First-principles data

Within HSE06 hybrid DFT, interstitial H in a stack of monoclinic HfO2(010) between TiN(001) electrodes with 3.7 more O per nm² (2.2 Å from the electrode's outer plane at interface 1, 9.4×10¹³ per cm²) (remark: one site in one model; not checked against measurements) is found to have a formation energy at the electrode's Fermi level (against H2 molecules) of 0.19 eV.